First-principles data

## C10H6Cd2Cl4CuN4O4 (space group C2/c)
HSE06 results
calculated minimum direct band gap: 3.28 eV

## IrAcLiO5 (space group No. 15)
HSE06 results
calculated minimum direct band gap: 1.76 eV

## Cs3MnCl5 (space group I4/mcm)
HSE06 results
calculated minimum direct band gap: 5.80 eV

## Mg3CrN3 (space group P63/mmc)
HSE06 results
calculated minimum direct band gap: 1.64 eV

## YTlP2Se6 (space group No. 4)
HSE06 results
calculated minimum direct band gap: 2.34 eV
calculated band gap including spin-orbit coupling: 2.05 eV
calculated spin-orbit-corrected direct band-gap energy: 2.29 eV

## YSrF5 (space group No. 123)
HSE06 results
calculated minimum direct band gap: 8.58 eV
calculated band gap including spin-orbit coupling: 8.58 eV

## TlRb2CsCl6 (space group No. 148)
HSE06 results
calculated minimum direct band gap: 4.07 eV
calculated band gap including spin-orbit coupling: 3.91 eV
calculated spin-orbit-corrected direct band-gap energy: 4.06 eV

## Tl2CaF8 (space group C2/m)
r2SCAN results
calculated minimum direct band gap: 3.60 eV
calculated band gap including spin-orbit coupling: 3.55 eV

## tetragonal cesium azide (space group No. 140)
HSE06 results
calculated minimum direct band gap: 5.49 eV
calculated band gap including spin-orbit coupling: 5.49 eV

## K3RbO2 (space group No. 115)
HSE06 results
calculated minimum direct band gap: 3.00 eV
calculated band gap including spin-orbit coupling: 2.92 eV

## ZnBi2Se4 (space group No. 12)
r2SCAN+rVV10 results
calculated minimum direct band gap: 1.29 eV
calculated band gap including spin-orbit coupling: 0.80 eV

## CaSnO3 (calcium stannate) (space group No. 74)
r2SCAN results
calculated minimum direct band gap: 3.19 eV
calculated band gap including spin-orbit coupling: 3.04 eV
experiment: CaSnO3 (orthorhombic perovskite): band gap 4.4 eV

## Rb3PmB2O6 (space group No. 164)
HSE06 results
remark: 4f levels left out
calculated minimum direct band gap: 4.37 eV

## C8H6Cl3NO (space group No. 7)
HSE06 results
calculated minimum direct band gap: 4.56 eV
calculated band gap including spin-orbit coupling: 4.30 eV

## C16H10O10Zn2 (space group P-1)
GW (G0W0@r2SCAN) results
calculated minimum direct band gap: 4.63 eV
quasi-particle pole strength at the valence band top: 0.79
CBM quasiparticle weight Z: 0.80
calculated band gap including spin-orbit coupling: 4.63 eV
calculated spin-orbit-corrected direct band-gap energy: 4.63 eV

## PbS (lead(II) sulfide) (space group No. 186)
HSE06 results
calculated minimum direct band gap: 1.07 eV
calculated band gap including spin-orbit coupling: 0.42 eV
calculated spin-orbit-corrected direct band-gap energy: 0.58 eV
experiment: PbS (Fm-3m): band gap 0.4 eV (bulk); PbS (rocksalt, Fm-3m): smallest direct gap 0.41 eV (300 K, direct)

## CuCe2CsS4 (space group No. 63)
HSE06 results
calculated minimum direct band gap: 1.96 eV

## HgTl2Cl3F (space group No. 71)
HSE06 results
calculated minimum direct band gap: 3.39 eV
calculated band gap including spin-orbit coupling: 2.55 eV
calculated spin-orbit-corrected direct band-gap energy: 3.36 eV

## Sn2Sr6NF (space group No. 225)
r2SCAN+rVV10 results
calculated minimum direct band gap: 0.17 eV
calculated band gap including spin-orbit coupling: 0.06 eV

## Cu2AsO4Cl (space group No. 11)
HSE06 results
calculated minimum direct band gap: 3.30 eV

## BiAgCs4 (space group No. 15)
r2SCAN results
calculated minimum direct band gap: 0.49 eV
calculated band gap including spin-orbit coupling: 0.40 eV

## TiCu3Cl2F6 (space group No. 12)
HSE06 results
calculated minimum direct band gap: 0.33 eV

## BaRhAsO6 (space group P312)
HSE06 results
calculated minimum direct band gap: 1.88 eV

## ScCoTlCl6 (space group No. 5)
r2SCAN+U+rVV10 results
calculated minimum direct band gap: 3.02 eV
calculated band gap including spin-orbit coupling: 2.98 eV

## PtCuSr2O6 (space group No. 14)
HSE06 results
calculated minimum direct band gap: 0.48 eV

## NdKGeS4 (space group No. 4)
HSE06 results
remark: 4f levels left out
calculated minimum direct band gap: 3.47 eV

## Zr7Ca2O16 (space group No. 148)
GW (G0W0@r2SCAN) results
calculated minimum direct band gap: 6.14 eV
quasi-particle pole strength at the valence band top: 0.76
CBM quasiparticle weight Z: 0.81
calculated band gap including spin-orbit coupling: 6.01 eV
calculated spin-orbit-corrected direct band-gap energy: 6.14 eV

## LiMnAs (space group P4/nmm)
HSE06 results
calculated minimum direct band gap: 1.94 eV

## U2CeO7 (space group No. 12)
HSE06 results
calculated minimum direct band gap: 1.77 eV

## FeSeO3F (space group No. 14)
HSE06 results
calculated minimum direct band gap: 3.76 eV

## PaMnSi2O8 (space group No. 119)
HSE06 results
calculated minimum direct band gap: 1.18 eV

## CoK5O2S (space group No. 123)
HSE06 results
calculated minimum direct band gap: 2.36 eV